Simulation summary

compound & symmetry & functional & largest unsigned sphere-projected magnetic moment among iron sites [Bohr magnetons] & largest unsigned sphere-projected magnetic moment among copper sites [Bohr magnetons] \\
\hline
KCuFeP2O8 & P2_1/c & HSE & 4.07 & 0.76 \\